{"compound": "AlAs", "space_group": "F-43m", "system": "antiphase boundary on (110), after sliding sideways from the ideal structure, under 3% tensile strain along the plane's normal, counting the work against that constant stress, repeated every 31 Å", "method": "TASK on r2SCAN geometries", "remark": "not checked against measurements", "calculated narrowing of the energy gap Eg [eV]": 0.620, "VBM shift relative to the perfect crystal [eV]": 0.473, "conduction band minimum relative to that of the pristine bulk [eV]": -0.147}
{"compound": "reaction Al(CH3CH(CH2)CH3)2* → Al(CH3CH(CH2)CH3)* + CH3CH(CH2)CH3* on Al-terminated Al3Ta(110)", "method": "harmonic transition-state theory on RPBE//rev-vdW-DF2", "remark": "only an estimate, as no saddle converged", "log10(k1/s⁻¹), forward step, T = 200 °C": 13.0, "log10(k1/s⁻¹), forward step, T = 300 °C": 13.0, "log10(k1/s⁻¹), forward step, T = 400 °C": 12.9, "common logarithm of the rate constant of the back reaction in s⁻¹ per site, at 300 °C and unit coverages": 12.1}